{"formula": "ZrAg2KF8", "sg": "P-1, #2", "xc": "DFT-HSE06", "computed bandgap energy [eV]": 1.22}
{"formula": "C13H8BrN3O", "sg": "P-1, #2", "xc": "DFT-HSE06", "computed bandgap energy [eV]": 3.38}
{"formula": "SnLa4SiTe2", "sg": "P2/m, #10", "xc": "DFT-HSE06", "computed bandgap energy [eV]": 0.00}
{"formula": "ordered K0.4Na0.6At", "sg": "C2/m, #12", "xc": "r2SCAN+rVV10", "computed bandgap energy [eV]": 3.07}
{"formula": "mercury tetrathiocyanatocobaltate", "sg": "I-4, #82", "xc": "DFT-HSE06", "computed bandgap energy [eV]": 3.33}
{"formula": "C10H18N8S2", "sg": "C2/c", "xc": "r2SCAN+rVV10", "computed bandgap energy [eV]": 3.98}
{"formula": "Cr2Pt9Ga", "sg": "P4/mmm", "xc": "DFT-r2SCAN", "computed bandgap energy [eV]": 0.00}
{"formula": "ZnV4(PO4)6", "sg": "P-1", "xc": "DFT-HSE06", "computed bandgap energy [eV]": 2.73}
{"formula": "RbCl8", "sg": "C2/m, #12", "xc": "r2SCAN+rVV10", "computed bandgap energy [eV]": 0.00}
{"formula": "CeSc3Ru3", "sg": "R3m", "xc": "DFT-r2SCAN", "computed bandgap energy [eV]": 0.00}
{"formula": "Mn6V5Ta", "sg": "Cmmm, #65", "xc": "DFT-r2SCAN", "computed bandgap energy [eV]": 0.00}
{"formula": "Pb2Cu3O14N2Se2", "sg": "Cmc2_1, #36", "xc": "DFT-HSE06", "computed bandgap energy [eV]": 3.40}